Relaxed structures from a DFT study of Hf on Zn's site in MgZn7Se8 (F-43m)

They can include metastable forms and reference structures, such as a clean host or a free molecule. Learned potentials proposed many of the starting structures, and made any amorphous part.

A periodic cell (HfMg4Se32Zn27, charge -1, atomic moments summing to 0.7 μB), relaxed in r2SCAN with forces of up to 0.14 eV/Å left:
64
Lattice="0 11.4043 0 -11.4043 0 0 0 0 11.4043" pbc="T T T"
Mg -11.395 0.035 0.029
Zn -2.825 2.855 0.031
Zn -11.366 5.71 0.007
Zn -8.565 8.59 0.062
Se -7.104 4.255 1.45
Se -1.384 4.28 1.435
Se -9.986 7.142 1.444
Se -7.106 10.024 1.445
Se -4.248 1.448 1.46
Se -9.912 1.498 1.463
Se -4.197 7.178 1.473
Se -1.46 9.975 1.464
Zn -8.552 5.681 2.792
Zn -11.402 8.588 2.829
Zn -5.674 8.58 2.813
Zn -8.525 0.029 2.852
Zn -2.832 0.016 2.879
Zn -11.377 2.86 2.873
Zn -5.666 2.88 2.868
Zn -2.818 5.704 2.851
Se -7.102 1.451 4.233
Se -7.236 7.222 4.183
Se -1.39 7.157 4.21
Se -10.022 10.051 4.242
Se -1.414 1.454 4.29
Se -9.9 4.237 4.254
Se -4.253 4.318 4.317
Se -4.209 9.931 4.261
Zn -0.01 0.033 5.727
Zn -8.573 2.736 5.675
Zn -2.841 2.865 5.726
Mg -11.367 5.709 5.708
Zn -2.706 8.588 5.673
Zn -8.612 8.651 5.693
Mg -5.668 11.391 5.737
Hf -5.802 5.925 5.97
Se -7.24 10.057 7.15
Se -9.996 1.428 7.162
Se -4.191 1.444 7.183
Se -7.198 4.075 7.204
Se -1.386 4.217 7.161
Se -9.978 7.209 7.17
Se -3.959 7.206 7.218
Se -1.393 10.034 7.161
Zn -6.619 7.733 7.698
Zn -8.434 5.808 8.526
Zn -8.57 0.032 8.603
Zn -5.647 2.747 8.627
Zn -11.361 2.871 8.597
Zn -2.697 5.664 8.596
Zn -0.021 8.566 8.585
Zn -2.872 11.365 8.666
Se -4.2 4.244 9.94
Se -4.322 9.944 9.944
Se -7.112 1.409 10.043
Se -1.434 1.488 9.965
Se -9.927 4.33 9.962
Se -1.391 7.148 10.046
Se -9.957 9.965 9.983
Se -7.164 7.227 10.081
Zn -8.527 2.892 11.396
Mg -5.654 5.74 11.391
Zn -2.893 8.647 11.371
Zn -5.598 11.364 11.398

A periodic cell (HfMg8Se64Zn55, charge +2), relaxed in r2SCAN:
128
Lattice="-11.4043 0 11.4043 0 11.4043 11.4043 -11.4043 11.4043 0" pbc="T T T"
Zn -2.831 2.832 0.022
Mg -5.699 5.698 0.026
Zn -8.572 8.574 0.023
Zn -2.831 0.024 2.83
Zn -0.023 2.831 2.831
Zn -11.382 8.574 2.831
Zn -8.573 11.383 2.831
Zn -5.701 2.857 2.857
Zn -8.548 5.707 2.855
Zn -2.857 5.702 2.856
Zn -5.705 8.55 2.855
Se -4.277 4.275 4.276
Se -7.127 7.127 4.276
Se -9.977 9.976 4.279
Se -12.832 12.83 4.279
Zn -14.166 8.645 5.623
Zn -8.639 14.168 5.626
Mg -5.702 0.023 5.702
Zn -8.549 2.857 5.704
Zn -2.857 2.857 5.7
Mg -11.378 5.699 5.703
Zn -5.703 5.703 5.702
Mg -0.025 5.698 5.701
Zn -2.856 8.549 5.704
Zn -8.549 8.55 5.699
Zn -11.403 11.407 5.685
Mg -5.7 11.376 5.702
Se -7.128 4.275 7.128
Se -4.277 7.127 7.128
Se -12.821 9.988 7.139
Se -9.986 12.821 7.14
Se -9.94 7.161 7.16
Se -7.162 9.939 7.162
Se -15.648 12.868 7.16
Se -12.87 15.646 7.162
Zn -5.705 2.857 8.547
Zn -8.549 5.702 8.548
Zn -2.856 5.706 8.548
Zn -5.701 8.549 8.549
Zn -11.382 8.554 8.546
Zn -14.257 11.431 8.548
Zn -8.548 11.388 8.549
Zn -11.424 14.262 8.55
Zn -8.574 0.023 8.573
Zn -11.383 2.831 8.574
Zn -14.168 5.636 8.638
Zn -17.181 8.645 8.642
Zn -0.023 8.574 8.573
Zn -2.832 11.383 8.573
Zn -5.627 14.169 8.641
Zn -8.642 17.189 8.644
Se -7.161 7.16 9.94
Se -9.946 9.948 9.945
Se -12.858 12.861 9.948
Se -15.647 15.646 9.938
Se -9.977 4.277 9.977
Se -12.82 7.143 9.986
Se -15.665 9.987 9.986
Se -4.279 9.976 9.977
Se -18.53 12.83 9.977
Se -7.139 12.82 9.988
Se -9.986 15.668 9.987
Se -12.832 18.528 9.977
Zn -8.574 2.831 11.382
Zn -11.406 5.686 11.402
Mg -5.703 5.698 11.378
Zn -14.26 8.551 11.425
Zn -8.55 8.551 11.381
Zn -2.832 8.574 11.381
Zn -17.121 11.405 11.402
Mg -11.403 11.402 11.404
Zn -5.687 11.404 11.406
Zn -14.257 14.262 11.381
Zn -8.55 14.261 11.424
Zn -11.403 17.123 11.403
Mg -11.404 22.805 11.405
Se -12.832 4.277 12.832
Se -9.988 7.141 12.82
Se -18.529 9.976 12.831
Se -7.144 9.986 12.822
Se -15.667 12.82 12.819
Se -4.279 12.831 12.831
Se -18.572 15.642 12.838
Se -12.821 15.67 12.82
Se -9.977 18.529 12.831
Se -15.647 18.57 12.835
Se -15.647 7.161 12.868
Se -12.862 9.947 12.862
Se -21.352 12.86 12.861
Se -9.948 12.862 12.859
Se -7.162 15.646 12.87
Se -12.862 21.349 12.862
Zn -8.642 5.632 14.167
Zn -5.632 8.641 14.168
Zn -17.18 14.168 14.165
Zn -14.166 17.189 14.164
Zn -11.427 8.551 14.259
Zn -14.26 11.387 14.259
Zn -8.551 11.43 14.259
Zn -11.383 14.263 14.256
Se -12.868 7.16 15.648
Se -15.645 9.938 15.646
Se -18.566 12.836 15.643
Se -7.161 12.868 15.648
Se -21.374 15.642 15.641
Se -15.638 15.643 15.637
Se -9.938 15.646 15.646
Se -12.835 18.569 15.645
Se -15.644 21.375 15.64
Se -9.988 9.986 15.667
Se -12.82 12.821 15.667
Se -18.562 18.562 15.656
Zn -11.405 11.406 17.122
Hf -17.102 17.092 17.107
Zn -8.645 8.644 17.185
Zn -14.167 14.169 17.179
Se -12.832 9.976 18.53
Se -9.978 12.83 18.53
Se -15.643 12.837 18.568
Se -18.575 15.642 18.574
Se -12.839 15.643 18.572
Se -21.378 18.568 18.568
Se -15.651 18.568 18.56
Se -18.571 21.375 18.571
Se -12.861 12.859 21.352
Se -15.639 15.644 21.372
Se -18.565 18.569 21.378
Se -21.35 21.348 21.35

A periodic cell (HfMg8Se64Zn55), relaxed in r2SCAN with forces of up to 0.11 eV/Å left:
128
Lattice="-11.4043 0 11.4043 0 11.4043 11.4043 -11.4043 11.4043 0" pbc="T T T"
Zn -2.855 2.835 0.018
Mg -5.705 5.693 0.022
Zn -8.573 8.565 0.023
Zn -2.816 0.05 2.81
Zn -0.026 2.83 2.849
Zn -11.379 8.562 2.846
Zn -5.694 2.833 2.866
Zn -8.544 5.692 2.858
Zn -2.852 5.695 2.867
Zn -5.707 8.551 2.863
Zn -8.569 11.399 2.859
Se -4.275 4.269 4.287
Se -7.125 7.12 4.286
Se -9.971 9.973 4.291
Se -12.823 12.831 4.291
Zn -8.537 2.844 5.703
Mg -11.383 5.69 5.716
Zn -5.697 5.695 5.714
Mg -0.018 5.697 5.715
Zn -8.546 8.547 5.717
Zn -2.849 8.548 5.72
Zn -11.41 11.396 5.713
Mg -5.701 11.384 5.716
Zn -14.26 14.249 5.711
Zn -8.572 14.247 5.704
Se -7.127 4.271 7.141
Se -4.271 7.118 7.138
Se -12.829 9.953 7.128
Se -9.974 12.818 7.136
Se -9.94 7.151 7.173
Se -7.155 9.932 7.177
Se -15.66 12.854 7.166
Se -12.869 15.636 7.174
Zn -14.247 11.402 8.532
Zn -8.569 0.025 8.578
Zn -11.386 2.837 8.579
Zn -8.539 5.709 8.572
Zn -5.69 8.541 8.577
Zn -11.39 8.562 8.555
Zn -0.027 8.567 8.586
Zn -8.549 11.395 8.569
Zn -2.856 11.396 8.584
Zn -11.401 14.247 8.555
Zn -17.098 14.256 8.56
Zn -5.725 14.251 8.553
Zn -14.255 17.1 8.564
Zn -14.18 5.631 8.676
Zn -17.193 8.645 8.681
Se -12.859 12.846 9.941
Se -9.976 4.278 9.991
Se -12.811 7.138 10.012
Se -7.166 7.167 9.965
Se -9.937 9.934 9.955
Se -15.672 10.005 10.016
Se -4.284 9.988 9.99
Se -18.535 12.84 9.994
Se -7.12 12.821 9.981
Se -15.655 15.647 9.959
Se -9.952 15.666 9.964
Se -12.823 18.522 9.983
Zn -8.561 2.856 11.415
Zn -11.396 5.699 11.43
Mg -5.711 5.712 11.418
Zn -14.259 8.553 11.435
Zn -2.825 8.582 11.378
Mg -22.801 11.411 11.408
Zn -17.123 11.421 11.426
Mg -11.393 11.398 11.403
Zn -8.544 14.238 11.41
Zn -14.246 14.253 11.384
Zn -11.372 17.104 11.38
Zn -8.485 8.633 11.465
Zn -5.778 11.341 11.47
Se -12.838 4.272 12.835
Se -9.991 7.149 12.82
Se -18.536 9.978 12.844
Se -15.668 12.825 12.833
Se -4.289 12.83 12.814
Se -12.763 15.627 12.797
Se -15.564 18.541 12.787
Se -9.97 18.52 12.835
Se -15.652 7.155 12.877
Se -12.859 9.947 12.873
Se -7.033 9.881 12.927
Se -9.925 12.838 12.864
Se -21.348 12.863 12.87
Se -7.158 15.633 12.874
Se -18.583 15.659 12.886
Se -12.839 21.354 12.861
Zn -8.684 5.651 14.232
Zn -8.48 11.342 14.182
Zn -17.167 14.185 14.211
Zn -14.15 17.118 14.153
Zn -11.406 8.549 14.275
Zn -14.254 11.391 14.269
Zn -11.358 14.23 14.255
Zn -16.181 19.154 15.072
Se -7.173 12.853 15.643
Se -15.583 15.561 15.615
Se -12.813 18.552 15.641
Se -15.599 21.469 15.632
Se -12.869 7.157 15.659
Se -15.646 9.936 15.658
Se -9.997 10.008 15.675
Se -18.575 12.843 15.667
Se -12.811 12.815 15.681
Se -21.402 15.605 15.667
Se -9.937 15.638 15.657
Se -18.815 18.525 15.739
Hf -16.888 17.369 16.904
Zn -14.272 19.979 17.027
Zn -11.402 11.4 17.122
Mg -5.72 11.405 17.104
Zn -8.699 8.616 17.197
Zn -14.198 14.164 17.174
Se -12.837 9.984 18.547
Se -9.978 12.834 18.54
Se -18.496 15.714 18.476
Se -15.659 12.846 18.588
Se -12.853 15.638 18.584
Se -21.406 18.554 18.62
Se -18.591 21.36 18.584
Se -15.613 18.611 18.73
Zn -19.955 17.108 19.946
Se -12.862 12.864 21.359
Se -15.665 15.623 21.37
Se -18.588 18.552 21.384
Se -21.35 21.354 21.359

A periodic cell (HfMg8Se64Zn55, charge +1, atomic moments summing to 0.7 μB), relaxed in r2SCAN:
128
Lattice="-11.4043 0 11.4043 0 11.4043 11.4043 -11.4043 11.4043 0" pbc="T T T"
Zn -2.838 2.842 0.009
Mg -5.7 5.697 0.013
Zn -8.563 8.557 0.01
Zn -2.834 0.019 2.835
Zn -0.008 2.843 2.84
Zn -11.397 8.558 2.843
Zn -8.572 11.385 2.835
Zn -5.701 2.854 2.857
Zn -8.552 5.702 2.856
Zn -2.854 5.702 2.857
Zn -5.704 8.548 2.856
Se -4.276 4.275 4.279
Se -7.128 7.123 4.279
Se -9.979 9.967 4.277
Se -12.829 12.835 4.277
Mg -5.702 0.008 5.705
Zn -8.55 2.855 5.706
Zn -2.855 2.854 5.702
Mg -11.394 5.697 5.706
Zn -5.702 5.702 5.704
Mg -0.01 5.698 5.703
Zn -8.552 8.548 5.702
Zn -2.854 8.548 5.706
Zn -14.191 8.624 5.673
Zn -11.407 11.401 5.688
Mg -5.702 11.389 5.705
Zn -8.62 14.179 5.676
Se -7.128 4.275 7.131
Se -4.276 7.123 7.131
Se -12.812 10 7.147
Se -10.002 12.799 7.145
Se -9.943 7.157 7.162
Se -7.159 9.936 7.162
Se -15.65 12.867 7.162
Se -12.866 15.646 7.162
Zn -8.574 0.021 8.576
Zn -11.396 2.843 8.571
Zn -5.705 2.855 8.552
Zn -14.21 5.667 8.602
Zn -8.55 5.702 8.552
Zn -2.854 5.702 8.553
Zn -5.701 8.548 8.553
Zn -17.139 8.621 8.615
Zn -11.393 8.55 8.552
Zn -0.01 8.559 8.568
Zn -14.258 11.427 8.557
Zn -8.552 11.382 8.555
Zn -2.833 11.384 8.575
Zn -5.675 14.183 8.617
Zn -11.418 14.256 8.553
Zn -8.606 17.143 8.607
Se -7.16 7.157 9.946
Se -15.649 15.645 9.945
Se -9.975 4.276 9.979
Se -12.821 7.133 9.989
Se -9.95 9.94 9.953
Se -15.668 9.997 9.998
Se -4.275 9.967 9.982
Se -18.533 12.836 9.983
Se -7.141 12.801 10.002
Se -12.86 12.863 9.956
Se -9.99 15.67 9.992
Se -12.833 18.526 9.98
Zn -8.566 2.844 11.4
Zn -11.403 5.69 11.407
Mg -5.703 5.697 11.396
Zn -14.259 8.55 11.419
Zn -8.55 8.551 11.396
Zn -2.842 8.557 11.401
Zn -17.124 11.403 11.407
Mg -11.404 11.401 11.406
Zn -5.686 11.4 11.411
Zn -14.26 14.257 11.397
Zn -8.551 14.256 11.419
Zn -11.407 17.116 11.409
Mg -11.404 22.802 11.408
Se -12.833 4.276 12.835
Se -9.986 7.134 12.826
Se -18.534 9.967 12.833
Se -7.143 9.996 12.82
Se -15.669 12.804 12.817
Se -4.275 12.836 12.831
Se -12.824 15.67 12.827
Se -9.977 18.526 12.834
Se -15.649 7.157 12.869
Se -12.859 9.942 12.861
Se -21.354 12.858 12.862
Se -9.953 12.863 12.861
Se -18.566 15.642 12.857
Se -7.16 15.646 12.869
Se -15.65 18.563 12.856
Se -12.86 21.346 12.863
Zn -8.6 5.668 14.213
Zn -5.669 8.619 14.2
Zn -17.139 14.187 14.2
Zn -14.21 17.142 14.212
Zn -11.417 8.552 14.262
Zn -14.256 11.383 14.26
Zn -8.557 11.427 14.261
Zn -11.395 14.256 14.262
Se -18.575 12.833 15.642
Se -21.36 15.638 15.65
Se -15.621 15.588 15.638
Se -18.586 18.617 15.644
Se -15.636 21.375 15.64
Se -12.866 7.157 15.652
Se -15.649 9.936 15.652
Se -9.997 9.998 15.671
Se -12.81 12.801 15.672
Se -7.16 12.867 15.653
Se -9.943 15.645 15.651
Se -12.851 18.564 15.651
Zn -8.616 8.623 17.144
Zn -11.404 11.402 17.127
Zn -14.191 14.181 17.143
Hf -17.109 17.095 17.112
Se -12.831 9.967 18.538
Se -9.98 12.836 18.537
Se -15.64 12.832 18.578
Se -18.595 15.588 18.586
Se -12.852 15.64 18.57
Se -21.364 18.566 18.569
Se -15.628 18.617 18.578
Se -18.577 21.378 18.581
Se -12.858 12.856 21.358
Se -15.648 15.639 21.36
Se -18.564 18.563 21.363
Se -21.353 21.346 21.357

A periodic cell (HfMg4Se32Zn27, charge +2), relaxed in HSE06:
64
Lattice="0 11.4043 0 -11.4043 0 0 0 0 11.4043" pbc="T T T"
Zn -2.84 8.568 -0.001
Se -4.261 1.428 1.412
Se -9.942 1.465 1.45
Se -7.15 4.255 1.431
Se -1.411 4.279 1.41
Se -9.978 7.145 1.413
Se -4.242 7.166 1.441
Se -7.128 9.994 1.411
Se -1.449 9.957 1.448
Zn -8.558 0.004 2.835
Zn -2.839 0.002 2.836
Zn -5.768 2.778 2.765
Zn 0 2.847 2.835
Zn -8.63 5.634 2.765
Zn -2.772 5.768 2.771
Zn -11.402 8.568 2.837
Zn -5.643 8.63 2.774
Se -7.155 1.449 4.238
Se -9.958 4.249 4.239
Se -4.233 4.237 4.23
Se -7.172 7.173 4.232
Se -1.44 7.167 4.238
Se -4.241 9.964 4.238
Se -1.416 1.428 4.26
Se -9.978 9.992 4.261
Zn -8.618 2.787 5.632
Zn -2.77 8.637 5.637
Zn -11.395 0.012 5.693
Mg -5.693 0.01 5.692
Mg -11.396 5.713 5.691
Hf -5.679 5.726 5.678
Zn -2.769 2.779 5.766
Zn -8.63 8.639 5.77
Se -9.973 1.432 7.128
Se -7.136 4.269 7.136
Se -1.433 4.256 7.148
Se -7.15 9.973 7.149
Se -1.411 9.996 7.127
Se -4.24 1.449 7.154
Se -9.958 7.166 7.156
Se -4.231 7.176 7.168
Zn -8.556 0.008 8.556
Zn -2.835 0.005 8.557
Zn -5.632 2.785 8.62
Zn -11.397 2.85 8.555
Zn -2.768 5.639 8.625
Zn -8.618 5.773 8.618
Zn -5.767 8.639 8.627
Zn 0.001 8.57 8.559
Se -1.449 1.466 9.94
Se -9.941 9.956 9.94
Se -7.129 1.43 9.974
Se -9.974 4.277 9.973
Se -4.239 4.251 9.956
Se -1.416 7.145 9.977
Se -7.155 7.167 9.956
Se -4.261 9.992 9.977
Mg -11.397 0.009 11.395
Zn -5.694 0.008 11.397
Zn -8.558 2.848 11.396
Zn -2.835 2.849 11.4
Zn -11.396 5.712 11.394
Mg -5.693 5.713 11.395
Zn -8.558 8.57 11.401

A periodic cell (HfMg4Se32Zn27, charge +1, net moment 1 μB), relaxed in HSE06:
64
Lattice="0 11.4043 0 -11.4043 0 0 0 0 11.4043" pbc="T T T"
Se -4.264 1.418 1.402
Se -9.948 1.466 1.447
Se -7.149 4.255 1.442
Se -1.419 4.278 1.414
Se -9.981 7.137 1.413
Se -4.245 7.163 1.447
Se -7.137 9.997 1.4
Se -1.446 9.952 1.441
Zn -8.564 0.001 2.832
Zn -2.838 0.001 2.832
Zn -5.732 2.793 2.789
Zn -11.402 2.854 2.841
Zn -8.598 5.668 2.797
Zn -2.812 5.731 2.804
Zn -5.673 8.62 2.786
Zn -0.004 8.557 2.839
Se -7.162 1.443 4.231
Se -9.948 4.249 4.241
Se -4.225 4.188 4.217
Se -7.182 7.22 4.203
Se -1.454 7.161 4.238
Se -4.238 9.965 4.232
Se -1.409 1.418 4.256
Se -9.991 9.994 4.256
Zn -11.402 0.004 5.691
Mg -5.696 0.006 5.691
Zn -8.605 2.789 5.664
Zn -2.796 2.794 5.725
Mg -11.399 5.71 5.689
Hf -5.698 5.717 5.691
Zn -8.603 8.616 5.722
Zn -2.792 8.619 5.667
Se -9.99 1.418 7.131
Se -1.447 4.255 7.143
Se -9.946 7.161 7.147
Se -1.405 9.997 7.13
Se -4.237 1.445 7.156
Se -7.176 4.195 7.17
Se -4.21 7.221 7.178
Se -7.158 9.968 7.151
Zn -0.002 2.854 8.547
Zn -11.4 8.556 8.548
Zn -8.562 0.001 8.556
Zn -2.838 0.002 8.558
Zn -5.67 2.791 8.601
Zn -8.598 5.734 8.592
Zn -2.803 5.668 8.593
Zn -5.729 8.616 8.598
Se -1.452 1.466 9.942
Se -4.246 4.249 9.944
Se -7.154 7.161 9.941
Se -9.947 9.946 9.941
Se -7.138 1.419 9.985
Se -9.982 4.276 9.976
Se -1.419 7.138 9.975
Se -4.263 9.995 9.985
Mg -11.396 0.009 11.392
Zn -5.699 0.004 11.397
Zn -8.555 2.855 11.401
Zn -2.846 2.852 11.397
Mg -5.696 5.71 11.395
Zn 0 5.708 11.399
Zn -8.554 8.555 11.395
Zn -2.845 8.559 11.402

A periodic cell (HfMg4Se32Zn27), relaxed in HSE06:
64
Lattice="0 11.4043 0 -11.4043 0 0 0 0 11.4043" pbc="T T T"
Mg -5.735 5.74 0.002
Zn -8.526 8.669 0.05
Zn -5.815 11.374 0.053
Se -4.175 7.15 1.344
Se -4.294 1.439 1.374
Se -9.933 1.464 1.427
Se -1.384 4.246 1.366
Se -7.183 4.268 1.449
Se -9.995 7.161 1.381
Se -1.43 9.988 1.427
Se -7.052 9.899 1.496
Zn -2.781 5.715 2.74
Zn -8.505 11.351 2.742
Zn -2.825 0.06 2.789
Zn -11.394 2.831 2.816
Zn -5.77 2.782 2.782
Zn -8.681 5.661 2.796
Zn -11.391 8.579 2.833
Zn -4.798 7.803 3.612
Se -7.202 1.456 4.222
Se -9.999 4.226 4.245
Se -4.198 4.17 4.186
Se -1.437 7.167 4.209
Se -9.998 10.035 4.247
Se -4.208 10.101 4.218
Se -1.408 1.444 4.254
Se -7.397 7.171 4.258
Hf -5.482 6.001 5.469
Zn -2.914 8.563 5.608
Mg -5.737 0.017 5.676
Zn -0.024 0.001 5.695
Zn -2.811 2.774 5.744
Zn -8.571 2.856 5.679
Mg -0.008 5.724 5.688
Zn -8.693 8.628 5.758
Se -7.088 4.34 7.038
Se -9.993 1.444 7.106
Se -1.469 4.264 7.148
Se -7.184 9.971 7.148
Se -1.449 9.971 7.097
Se -4.281 1.46 7.154
Se -10 7.164 7.185
Se -4.216 7.223 7.324
Zn -5.731 2.872 8.529
Zn 0 2.86 8.539
Zn -8.55 5.722 8.524
Zn -0.027 8.595 8.549
Zn -2.863 11.399 8.521
Zn -8.576 0.037 8.55
Zn -2.792 5.643 8.666
Zn -5.797 8.663 8.672
Se -1.474 1.471 9.907
Se -9.968 4.292 9.94
Se -9.955 9.971 9.927
Se -7.136 1.452 9.955
Se -4.293 4.249 9.956
Se -7.211 7.179 9.96
Se -1.406 7.155 9.98
Se -4.29 10.045 9.994
Mg -11.396 0.041 11.363
Zn -2.868 2.85 11.375
Zn -8.561 2.863 11.375
Zn -11.383 5.716 11.377
Zn -2.831 8.615 11.373

A periodic cell (HfMg4Se32Zn27, charge +1, net moment 1 μB), relaxed in HSE06:
64
Lattice="0 11.4043 0 -11.4043 0 0 0 0 11.4043" pbc="T T T"
Se -4.259 1.418 1.406
Se -7.155 4.251 1.435
Se -1.401 4.274 1.402
Se -9.988 7.146 1.406
Se -4.236 7.171 1.436
Se -7.132 10.005 1.401
Se -9.944 1.462 1.454
Se -1.446 9.96 1.451
Zn -8.551 0.008 2.842
Zn -2.843 0.002 2.843
Zn -5.725 2.805 2.785
Zn -11.398 2.856 2.843
Zn -8.601 5.68 2.785
Zn -2.79 5.735 2.782
Zn -5.671 8.617 2.782
Zn -0.001 8.563 2.844
Se -7.151 1.462 4.239
Se -4.21 4.228 4.181
Se -9.943 4.255 4.239
Se -7.178 7.197 4.182
Se -1.451 7.164 4.24
Se -4.242 9.956 4.239
Se -1.415 1.429 4.262
Se -9.978 9.991 4.262
Zn -11.399 0.007 5.69
Mg -5.694 0.009 5.692
Zn -8.593 2.812 5.665
Zn -2.8 2.811 5.73
Mg -11.397 5.713 5.691
Hf -5.691 5.714 5.683
Zn -8.595 8.607 5.73
Zn -2.807 8.6 5.67
Se -9.978 1.428 7.125
Se -1.446 4.259 7.146
Se -7.148 9.96 7.147
Se -1.413 9.993 7.121
Se -4.242 1.461 7.151
Se -7.169 4.236 7.2
Se -9.945 7.164 7.15
Se -4.221 7.186 7.211
Zn -8.553 0.002 8.548
Zn -2.841 0.007 8.547
Zn -11.403 2.855 8.547
Zn -11.4 8.565 8.547
Zn -5.668 2.804 8.607
Zn -8.601 5.739 8.607
Zn -2.792 5.678 8.606
Zn -5.728 8.615 8.607
Se -1.448 1.462 9.935
Se -9.945 9.957 9.935
Se -7.135 1.42 9.981
Se -4.234 4.247 9.954
Se -9.986 4.272 9.981
Se -1.405 7.147 9.982
Se -7.158 7.172 9.955
Se -4.259 10.002 9.982
Mg -11.397 0.009 11.395
Zn -5.693 0.008 11.394
Zn -8.559 2.848 11.4
Zn -2.835 2.846 11.399
Zn -11.397 5.714 11.394
Mg -5.695 5.711 11.394
Zn -8.56 8.57 11.4
Zn -2.836 8.57 11.4

A periodic cell (HfMg4Se32Zn27, charge -2), relaxed in HSE06:
64
Lattice="0 11.4043 0 -11.4043 0 0 0 0 11.4043" pbc="T T T"
Zn -2.839 2.808 0.002
Mg -5.711 5.682 0.017
Zn -2.873 8.527 0.01
Zn -5.726 11.363 0.027
Se -9.976 1.418 1.435
Se -4.288 1.403 1.413
Se -7.188 4.226 1.434
Se -1.435 4.234 1.386
Se -10.051 7.163 1.374
Se -7.166 9.956 1.415
Se -4.263 7.15 1.486
Se -1.487 9.937 1.461
Zn -0.057 2.796 2.821
Zn -2.791 5.7 2.823
Zn -8.596 5.767 2.801
Zn -8.603 11.343 2.841
Zn -5.745 2.819 2.876
Zn -0.038 8.538 2.868
Zn -5.74 8.569 2.866
Zn -2.88 11.392 2.861
Se -10.093 4.298 4.112
Se -7.188 1.341 4.18
Se -4.134 4.188 4.212
Se -1.407 1.345 4.288
Se -7.161 7.144 4.253
Se -1.477 7.163 4.284
Se -10.025 9.948 4.296
Se -4.27 9.95 4.273
Zn -7.796 3.699 4.817
Mg -5.743 0.018 5.717
Zn -2.767 2.791 5.717
Hf -5.932 5.359 5.738
Mg -0.004 5.679 5.714
Zn -8.561 8.552 5.704
Zn -2.886 8.553 5.73
Zn -11.341 0.027 5.803
Se -9.888 1.516 7.021
Se -4.342 7.104 7.105
Se -1.435 9.967 7.133
Se -4.252 1.458 7.168
Se -1.446 4.219 7.182
Se -9.95 7.145 7.176
Se -7.183 9.945 7.172
Se -7.249 4.144 7.525
Zn -8.64 0.06 8.478
Zn -11.344 2.752 8.495
Zn -2.867 5.725 8.505
Zn -5.73 8.544 8.547
Zn -2.866 11.376 8.548
Zn -0.026 8.537 8.554
Zn -5.638 2.792 8.712
Zn -8.604 5.759 8.698
Se -1.463 1.43 9.927
Se -9.97 9.961 9.913
Se -7.148 1.351 10.005
Se -10.035 4.243 10.01
Se -4.188 4.258 9.999
Se -1.457 7.121 9.974
Se -7.157 7.205 10.021
Se -4.291 9.96 9.986
Zn -8.563 2.827 11.389
Zn -0.044 5.69 11.393
Zn -8.604 8.587 11.403
Mg -0.031 11.376 11.39

A periodic cell (HfMg4Se32Zn27, charge -2, net moment 2 μB), relaxed in HSE06 with forces of up to 0.12 eV/Å left:
64
Lattice="0 11.4043 0 -11.4043 0 0 0 0 11.4043" pbc="T T T"
Zn -2.838 2.795 0.015
Mg -5.713 5.693 0.012
Zn -0.04 5.685 0.015
Zn -5.71 11.378 0.023
Se -9.976 1.422 1.425
Se -4.279 1.401 1.422
Se -7.189 4.228 1.424
Se -1.44 4.237 1.402
Se -10.026 7.148 1.397
Se -7.162 9.96 1.394
Se -4.252 7.151 1.469
Se -1.482 9.932 1.457
Zn -0.052 2.796 2.825
Zn -8.579 5.717 2.844
Zn -2.831 5.666 2.839
Zn -5.736 8.57 2.84
Zn -8.605 11.338 2.824
Zn -5.721 2.871 2.9
Zn -0.039 8.532 2.866
Zn -2.882 11.383 2.864
Se -7.156 1.312 4.149
Se -10.082 4.263 4.133
Se -4.221 4.267 4.247
Se -7.152 7.171 4.23
Se -1.435 1.371 4.283
Se -1.473 7.14 4.27
Se -4.26 9.927 4.268
Se -10.041 9.969 4.285
Zn -7.747 3.66 4.806
Mg -5.727 0.005 5.712
Zn -2.832 2.859 5.668
Mg -11.393 5.677 5.711
Zn -2.872 8.529 5.72
Zn -8.543 8.567 5.664
Zn -11.367 0.04 5.789
Hf -6.034 5.379 5.906
Se -9.906 1.5 7.03
Se -4.295 7.111 7.146
Se -1.437 9.964 7.124
Se -4.237 1.455 7.154
Se -1.447 4.222 7.169
Se -9.943 7.165 7.153
Se -7.181 9.95 7.168
Se -7.36 4.039 7.572
Zn -8.634 0.058 8.485
Zn -11.349 2.764 8.492
Zn -2.847 5.69 8.532
Zn -0.017 8.54 8.534
Zn -5.706 8.557 8.534
Zn -2.859 11.384 8.539
Zn -5.615 2.799 8.678
Zn -8.603 5.78 8.68
Se -1.459 1.436 9.925
Se -9.971 9.952 9.916
Se -7.135 1.357 10.002
Se -10.046 4.262 10.009
Se -4.186 4.251 10.011
Se -1.434 7.121 9.977
Se -7.152 7.213 10.006
Se -4.28 9.973 9.984
Zn -8.567 2.829 11.374
Zn -2.871 8.531 11.403
Zn -8.604 8.576 11.399
Mg -0.03 11.376 11.385
